DFT results

cobalt monoxide in #1 / r2SCAN+U / total magnetic moment per atom 0.0 Bohr magnetons per atom
antimony(III) fluoride in #40 / r2SCAN+rVV10 / total magnetic moment per atom 0.0 Bohr magnetons per atom
TaCo3Ir in Cmmm / DFT-r2SCAN / total magnetic moment per atom 0.8 Bohr magnetons per atom
Cd2 Mn2 Na1 P3 in #160 / r2SCAN+rVV10 / total magnetic moment per atom 0.0 Bohr magnetons per atom
Mn3 Mo1 N4 in #215 / DFT-r2SCAN / total magnetic moment per atom 0.0 Bohr magnetons per atom
Cd2 Sb2 Yb1 in #164 / DFT-r2SCAN / total magnetic moment per atom 0.0 Bohr magnetons per atom
Cu1 Ga1 Ir4 Mn2 in #166 / DFT-r2SCAN / total magnetic moment per atom 0.0 Bohr magnetons per atom
barytocalcite barium calcium carbonate / DFT-PBE / total magnetic moment per atom 0.0 Bohr magnetons per atom
Mg1 Ru8 W1 in #38 / DFT-r2SCAN / total magnetic moment per atom 0.0 Bohr magnetons per atom
Fe2O3 in P-31c / DFT-r2SCAN (remark: the magnetic order is undecided) / total magnetic moment per atom 1.0 Bohr magnetons per atom [measured: Fe2O3 (γ): saturation moment per atom 0.46 μB (0 K)]
Cl5 H1 Sb2 in #6 / r2SCAN+D4 / total magnetic moment per atom 0.0 Bohr magnetons per atom
Au1 F6 Fe1 in #148 / r2SCAN+U / total magnetic moment per atom 0.4 Bohr magnetons per atom